Crystal	Symmetry	Functional	Result
monoclinic Li3(NH)(NH2)	Pm, #6	DFT-r2SCAN	occupation n_2p per N atom 4.6; nitrogen 2p band centre (filled states only, valence band top at zero) -2.68 eV; occupation n_1s per H atom 0.4; hydrogen 1s band centre (filled states only, valence band top at zero) -6.25 eV
tetragonal Sc2FeSnC	P4/mmm, #123	DFT-r2SCAN	Im ε_inter at ħω = 3 eV 14; Im ε_inter at ħω = 5 eV 7.8
Pd8GeBi2	Immm	DFT-r2SCAN	Im ε_inter at ħω = 0.5 eV 62; Im ε_inter at ħω = 0.75 eV 41; Im ε_inter at ħω = 1 eV 35; Im ε_inter at ħω = 1.25 eV 28; Im ε_inter at ħω = 1.5 eV 23; Im ε_inter at ħω = 2 eV 16
tetragonal YCu2Zn2	P4/nmm, #129	DFT-r2SCAN	mean Y Bader volume 15.9 Å³; mean Cu Bader volume 17.0 Å³; mean Zn Bader volume 16.6 Å³
tetragonal ThP2S6	P4_2/m, #84	r2SCAN+rVV10	average Th Bader charge 2.39 e; average P Bader charge 1.35 e; average S Bader charge -0.85 e
monoclinic Ca3UP4	P2/c, #13	DFT-r2SCAN	formation energy relative to the convex hull 57 meV atom⁻¹; crystal binding energy relative to isolated atoms 4.45 eV per atom; density 4.19 g/cm^3; spin-orbit-corrected formation energy per atom -1.312 eV per atom
monoclinic CrO2Cl2	P2_1, #4	r2SCAN+rVV10 shifted to the HSE06 gap	long-wavelength index of refraction 2.05; high-frequency dielectric constant 4.21; real refractive index (589 nm) 2.17; Δn (long-wavelength limit) 0.022; birefringence value (Δn) at λ = 589 nm 0.069; Abbe number 11
triclinic VN3S2Cl2	P-1, #2	r2SCAN + spin-orbit coupling	valence-band spin splitting 0.00 meV; coefficient α of the SOC-induced valence-band spin splitting 0.00 eV Å; conduction band spin-splitting energy 0.00 meV; k-linear conduction-band spin-splitting coefficient 0.00 eV Å
tetragonal LaAg4	I4/mmm, #139	DFT-r2SCAN	modulus of elasticity in shear 15.5 GPa; Young modulus 43.6 GPa; Poisson's coefficient ν 0.41; density 8.66 g/cm^3; K 76.7 GPa; universal elastic anisotropy (A_U) 1.3
C5H6ClNO5	P-1	r2SCAN+rVV10	Cl quadrupolar coupling constant C_Q (absolute value) 1.51 MHz; highest zero-field quadrupole resonance frequency of the Cl nuclei 0.783 MHz
orthorhombic BaUS3	Imma, #74	r2SCAN+rVV10	magnetization 0.17 T
Mg6RhSb2	P-62m	DFT-r2SCAN	absorption cross section per unit volume of a small sphere in water from 400 to 700 nm 18 μm²/μm³; absorption cross section per unit volume of a small sphere in water from 700 to 1350 nm 8.2 μm²/μm³
orthorhombic La2PtAu	Pmc2_1, #26	DFT-r2SCAN	Im ε_inter at ħω = 0.5 eV 68; Im ε_inter at ħω = 0.75 eV 43; Im ε_inter at ħω = 1 eV 37; Im ε_inter at ħω = 1.25 eV 28; Im ε_inter at ħω = 1.5 eV 20; Im ε_inter at ħω = 2 eV 11
trigonal HfTa4Nb	P-3m1, #164	DFT-r2SCAN	reflectance dip wavelength 520 nm; reflectivity at the dip 33 %
triclinic PtTeCl2	P-1, #2	r2SCAN+rVV10	hole effective mass at 14° from [1−1−1] 1.0 m0; hole effective mass at 14° from [1−11] 1.9 m0; hole effective mass at 18° from [110] 2.4 m0
tetragonal ScHfAu2	P4/mmm, #123	DFT-r2SCAN	formation energy -0.6 eV per atom
tetragonal RaMnAm2S5	I4/mcm, #140	DFT-r2SCAN	Mn local moment 3.85 μB; Am local moment 6.02 μB
EuGe2-type calcium disilicide	-	DFT-r2SCAN	density of states at the Fermi level 0.16 per eV per atom
Ba3Fe2TeO9	P63mc	r2SCAN+U	hole effective mass in the ab plane 4.3 m0
orthorhombic CaAs2	Cmcm, #63	DFT-r2SCAN	reflectivity for light of wavelength 450 nm 40 %; reflectivity for light of wavelength 550 nm 55 %; reflectivity for light of wavelength 633 nm 60 %; reflectivity for light of wavelength 650 nm 61 %
orthorhombic Y4Pt3Au	Pmm2, #25	DFT-r2SCAN	reflectivity for light of wavelength 450 nm 44 %; reflectivity for light of wavelength 550 nm 41 %; reflectivity for light of wavelength 633 nm 45 %; reflectivity for light of wavelength 650 nm 48 %
triclinic C13H6S12	P-1, #2	DFT-HSE06	calculated minimum direct energy gap 2.05 eV; calculated band gap in the presence of spin-orbit coupling 1.77 eV
trigonal Ba3NpZr2O9	P-3m1, #164	r2SCAN+U	largest on-site spin moment (sphere-integrated) 2.57 μB
tetragonal Sr2Rh4InGe3	P-4m2, #115	DFT-r2SCAN	hyperbolic spectral bandwidth Δ(ħω) 0.00 eV; interband ε_2 averaged over 800–2500 nm 39
orthorhombic BaRh5Si3	Cmcm, #63	DFT-r2SCAN	average Ba Bader charge 1.29 e; average Rh Bader charge -0.65 e; average Si Bader charge 0.65 e
Ru2AlGe	Fm-3m	DFT-r2SCAN	Im ε_inter at ħω = 0.5 eV 14; Im ε_inter at ħω = 0.75 eV 4.1; Im ε_inter at ħω = 1 eV 2.0; Im ε_inter at ħω = 1.25 eV 1.3; Im ε_inter at ħω = 1.5 eV 1.5; Im ε_inter at ħω = 2 eV 5.7
rhombohedral Sc6RhO12	R-3, #148	DFT-r2SCAN	Pugh's ductility index (B/G) 2.55; speed of longitudinal sound waves 7.76 km s⁻¹; v_t 3.94 km s⁻¹; average acoustic velocity 4.41 km s⁻¹; characteristic Debye temperature Θ 587 K; minimum lattice thermal conductivity 1.7 W/mK
Hf3Zr3CuSb2	P-62m	DFT-r2SCAN	modulus of elasticity in shear 72.9 GPa; Young modulus 183 GPa; Poisson's coefficient ν 0.26; density 9.73 g/cm^3; K 124 GPa; universal elastic anisotropy (A_U) 0.22
orthorhombic NaGe3P3	Pmc2_1, #26	DFT-r2SCAN	modulus of elasticity in shear 20.2 GPa; Young modulus 50.4 GPa; Poisson's coefficient ν 0.24; density 3.48 g/cm^3; K 30.1 GPa; universal elastic anisotropy (A_U) 2.1
hexagonal TiTaGaC	P-6m2, #187	DFT-r2SCAN	stiffness coefficient c11 350 GPa; stiffness coefficient c12 99.2 GPa; stiffness coefficient c13 112 GPa; stiffness coefficient c33 301 GPa; stiffness coefficient c44 136 GPa
trigonal Sr5Ta4O15	P-3c1, #165	DFT-r2SCAN	in-plane (ab) electron effective mass 0.96 m0; m_e* along c 20 m0
orthorhombic Ni2CoSe4	Imma, #74	DFT-r2SCAN	hyperbolic spectral bandwidth Δ(ħω) 0.00 eV; interband ε_2 averaged over 800–2500 nm 34